Simulation summary

rhombohedral Sn3GeSi6 (space group R3m, #160), substitutional indium on the tin site (In_Sn) (site 2 of 3), 1 in every 12 substituted by r2SCAN meta-GGA (remark: doubtful: the moment doesn't fit the electron count, so bands are partly filled on this k-mesh) -> net spin moment of the cell 0.555 μB, largest spin moment on one atom 0.039 μB